DFT results

formula  space group  functional  result
Ho$_6$WN$_6$F$_6$  #148  r2SCAN  mean atomic volume 14.4 Å3/atom
CsAlTiO$_4$  #33  r²SCAN+rVV10  total magnetic moment per atom 0.00 μ_B/atom
Sr3LaBi3  C2  r²SCAN+rVV10  mean atomic volume 36.2 Å3/atom
Li$_2$LaScCd$_2$BiSbAs$_2$  #156  r2SCAN  theoretical smallest direct gap 0.54 eV